Mo-Ir compound MoIr (space group No. 123) / r2SCAN / elastic shear modulus: 194 GPa / tensile modulus: 488 GPa